First-principles data

1. BaYMn₄P₄ (P4/mmm, tetragonal): r2SCAN density of states within about 0.4 eV of the Fermi energy 0.441 states/eV per atom, spin polarization ratio near the Fermi energy 5.22 %, largest single-site spin moment (m_max) 2.170 μB
2. cubic Laves phase YbPt₂: HSEsol density of states within about 0.4 eV of the Fermi energy 0.545 states/eV per atom
3. PdNi₂Si₃ (P4mm, tetragonal): PBEsol density of states within about 0.4 eV of the Fermi energy 0.301 states/eV per atom
4. Ca₄MgAg₅ (P4/mmm, tetragonal): vdW-DF2 density of states within about 0.4 eV of the Fermi energy 0.579 states/eV per atom